Computed values

Experiment gives USi2 (I41/amd) a formation enthalpy of -129.7 kJ/mol (tetragonal, 298 K).
Q: What does r2SCAN give for uranium disilicide (I4₁/amd, no. 141)?
A: The enthalpy of formation is -0.41 eV per atom.

Q: What does PBE give for V₃Ir₅ (Cmmm, no. 65)?
A: The enthalpy of formation is -0.48 eV per atom.

Q: What does r2SCAN+rVV10 give for CsNa₅Te₃ (P3̄m1, no. 164)?
A: The enthalpy of formation is -1.09 eV per atom.

Task: estimate the HSE06 result for SrSm₂BeO₅ (Pna2₁, no. 33).
Answer: enthalpy of formation -3.22 eV per atom

Task: estimate the r2SCAN result for CsLuMnS₃ (Cmcm, no. 63).
Answer: enthalpy of formation -1.79 eV per atom

Q: What does PBE give for lanthanum orthotantalate (Cmc2₁, no. 36)?
A: The enthalpy of formation is -3.23 eV per atom.

Task: estimate the r2SCAN+rVV10 result for RbV₂Te₂ (P4/mmm, no. 123).
Answer: enthalpy of formation -0.60 eV per atom

Q: What does r2SCAN+rVV10 give for NbMoO₅Br (Cm, no. 8)?
A: The enthalpy of formation is -2.19 eV per atom.